Task: estimate the rVV10 result for Zr₂S₃Se [Fmm2, No. 42].
Answer: elastic Debye temperature 292.6 K

Q: What does r2SCAN give for MgZnSnO₄ [Cm, No. 8] (remark: doubtful: two programs disagree under PBEsol)?
A: The refractive index at 193 nm is 2.004.

Task: estimate the HSE06 result for Ti₃Mo₂Cu [P4/mmm, No. 123].
Answer: density of states within about 0.2 eV of the Fermi level 0.749 states/eV per atom, elastic constant C11 230.8 GPa, elastic constant C12 122.2 GPa, elastic constant C13 105.4 GPa, elastic constant C33 227.0 GPa and elastic constant C44 -59.78 GPa

Q: What does r2SCAN give for In₃AlP₂Sb₂ [Amm2, No. 38]?
A: The volume is 28.7 Å³ per atom.

Task: estimate the HSE06+D3 result for C₁₄H₁₄N₄O₆ [P1̄, No. 2] (+1.2% [010] uniaxial strain).
Answer: calculated band gap 3.55 eV

Task: estimate the PET-OMat-S (machine-learned potential) result for VCuZn₂ [P4/mmm, No. 123] (remark: not the ground state; without LO-TO splitting).
Answer: highest zone-center phonon frequency 267 cm⁻¹

Q: What does SCAN give for CdMgSeTe [Pmn2₁, No. 31]?
A: The formation energy is -0.92 eV per atom.

Task: estimate the PBEsol result for LaTaO₄ [I4₁/a, No. 88] (P = 20 GPa).
Answer: calculated smallest direct gap 4.427 eV

Task: estimate the r2SCAN result for α-AgAlO₂ (+1.5% [112̄0] uniaxial strain, lateral dimensions fixed).
Answer: median energy of the optical transitions 5.360 eV, energy relative to the unstrained cell 2.221 meV/atom and uniaxial stress, positive in tension 4.556 GPa

Task: estimate the r²SCAN50 result for Cd₄Mg₃ZnS₂Te₆ [Cm, No. 8].
Answer: calculated smallest direct gap 3.953 eV

Task: estimate the MS0 result for Rh₃Ni [P6₃/mmc, No. 194] (P = 8 GPa).
Answer: density of states within about 0.2 eV of the Fermi level 0.985 states/eV per atom, spin polarisation near the Fermi level -32.71 % and largest spin moment on one atom 1.042 μB

Task: estimate the HSE06+BSE result for BaSrAl₂F₁₀ [C2, No. 5].
Answer: binding energy of the lowest direct exciton 1.762 eV and refractive index at 589 nm with excitons 1.460

Task: estimate the PBEsol result for Nb₂Co₃NiSi₄ [P4̄m2, No. 115].
Answer: elastic constant C12 145.6 GPa, elastic constant C13 164.1 GPa, elastic constant C33 361.8 GPa, elastic constant C44 99.04 GPa, Poisson's ratio (Hill average) 0.294 and longitudinal speed of sound in a polycrystal 7.074 km/s

Q: What does PET-MAD-S 1.6 (machine-learned potential) give for Mg₂HgZn₂Te₅ [I4̄m2, No. 119]?
A: The lowest optical phonon at the zone centre (negative if imaginary) is 27.97 cm⁻¹.

Task: estimate the PBEsol result for Cu₂GaAlO₄ [P3̄m1, No. 164] ((0001) in-plane biaxial strain of -0.8%) (remark: doubtful: two programs disagree under PBEsol).
Answer: hole mass (harmonic mean over directions) 2.331 m_e and mean in-plane stress, positive in tension -3.037 GPa

Q: What does vdW-DF-cx give for LaZn2GeO [Cmcm] (on the lattice of LaZn2GeC)?
A: The density of states within about 0.2 eV of the Fermi level is 0.457 states/eV per atom.

Task: estimate the optPBE-vdW result for C12H4F4At2O2 [P-1].
Answer: formation energy -0.41 eV per atom

Q: What does PBEsol give for BaWSe3 [Pm-3m]?
A: The volume is 24.7 Å³ per atom.

Q: What does r2SCAN give for Ni3S2 [Cmcm]?
A: The density of states within about 0.2 eV of the Fermi level is 0.741 states/eV per atom.

Task: estimate the optB86b-vdW result for PbCd₂SSe₂ [Cm, No. 8] (constrained to the HgCd₂SSe₂ lattice).
Answer: calculated band gap 1.39 eV

Task: estimate the HSE06 result for ZrPd₂Sb [P6₃/mmc, No. 194].
Answer: volume 18.5 Å³ per atom

Q: What does rev-vdW-DF2 give for ZnCN₂ [R3̄m, No. 166] (-2% [11̄00] uniaxial strain)?
A: The energy relative to the unstrained cell is 1.627 meV/atom and the uniaxial stress, positive in tension is -2.358 GPa.

Task: estimate the HSE12 result for NbW₃Se₇Te [P3m1, No. 156] (-3% [11̄00] uniaxial strain).
Answer: calculated band gap 0.00 eV

Q: What does OFR2 give for MnB₄ [Immm, No. 71] ((001) in-plane biaxial strain of +1%)?
A: The calculated band gap is 0.00 eV.

Q: What does MACE-MPA-0 (machine-learned potential) give for Fe₂InSi [P4/mmm, No. 123]?
A: The shear modulus (Hill average) is 50.66 GPa, the Young's modulus (Hill average) is 129.7 GPa, the elastic constant C11 is 156.0 GPa, the elastic constant C12 is 59.62 GPa, the elastic constant C13 is 78.78 GPa and the elastic constant C33 is 138.0 GPa.

Q: What does LAK give for CrPd₃ [I4/mmm, No. 139]?
A: The net magnetic moment is 0.86 μB per atom.

Task: estimate the HSE06+D3 result for C₈H₁₂N₄ [P1̄, No. 2] (+2.4% [001] uniaxial strain, lateral dimensions fixed).
Answer: calculated band gap 4.84 eV

Q: What does PBEsol give for Pb₃SnS₄ [Pmma, No. 51]?
A: The formation energy is -0.53 eV per atom.

Task: estimate the vdW-DF-C09 result for CuTi2Te4 [C2/m].
Answer: density of states within about 0.2 eV of the Fermi level 0.787 states/eV per atom

Task: estimate the MN15-L result for Hf₄MoGa [P4/mcc, No. 124].
Answer: calculated band gap 0.00 eV

Task: estimate the PBEsol result for Re5Fe3 [Cmmm].
Answer: volume 12.9 Å³ per atom

Q: What does r²SCAN+D3(BJ) give for HfSn₂S₂Se₄ [Cm, No. 8]?
A: The formation energy is -0.85 eV per atom.